We ran HSE06 hybrid DFT on RbGdP2S6 (P-1) and found that its calculated band gap Eg is 3.39 eV. When CsNaNbCl6 (P-31c, no. 163) is calculated with HSE06 hybrid DFT, the calculated band gap Eg is 1.61 eV. We ran HSE06 hybrid DFT on LiUI4 (C2/m, no. 12) and found that its calculated band gap Eg is 2.06 eV. When CaAuP (P63/mmc) is calculated with HSE06 hybrid DFT, the calculated band gap Eg is 0.00 eV. When C6H6CrN4S2 (P212121, no. 19) is calculated with HSE06 hybrid DFT, the calculated band gap Eg is 3.05 eV. When NaLaBe2H8 (P-3) is calculated with HSE06 hybrid DFT, the calculated band gap Eg is 4.47 eV. When BaCaFe4O8 (P-31m, no. 162) is calculated with HSE06 hybrid DFT, the calculated band gap Eg is 4.74 eV. When MnNi2ZnN (P4/mmm, no. 123) is calculated with r2SCAN meta-GGA, the calculated band gap Eg is 0.00 eV. We ran HSE06 hybrid DFT on Sr2ZnAsP (Cmc21, no. 36) and found that its calculated band gap Eg is 1.46 eV. When MnNiIrGa (I-4m2) is calculated with r2SCAN meta-GGA, the calculated band gap Eg is 0.00 eV. We ran HSE06 hybrid DFT on C3H3N7O3 (P-1, no. 2) and found that its calculated band gap Eg is 4.25 eV. When Cs4KCr3Cl12 (I4/mmm, no. 139) is calculated with r2SCAN+U+rVV10, the calculated band gap Eg is 0.29 eV.